Compound; Space group; Case; Functional; Result
NiCuAl; P3m1; -; DFT-PBE; "density of states within about 0.2 eV of the Fermi energy 0.539 states/eV per atom; average Fermi velocity 4.845 10⁵ m/s"
hcp lanthanum metal; -; -; DFT-r2SCAN; "density of states within about 0.2 eV of the Fermi energy 1.684 states/eV per atom; average Fermi velocity 3.653 10⁵ m/s"
CsCl-type SrCd; -; -; DFT-r2SCAN; "density of states within about 0.2 eV of the Fermi energy 0.710 states/eV per atom; average Fermi velocity 6.140 10⁵ m/s; G_VRH 16.77 GPa; Hill-averaged Young's modulus 41.68 GPa; elastic constant C11 42.43 GPa; elastic constant C12 19.32 GPa"
LaCu2; P6/mmm; under 2.5 GPa; DFT-PBEsol; "density of states within about 0.2 eV of the Fermi energy 0.600 states/eV per atom; average Fermi velocity 5.419 10⁵ m/s; free-carrier plasma energy averaged over all directions 5.330 eV; bare in-plane plasma frequency ωp,ab 5.738 eV; free-carrier plasma energy in the c direction 4.403 eV; ρ × λ (directional average) 10.72 10⁻¹⁶ Ω m²"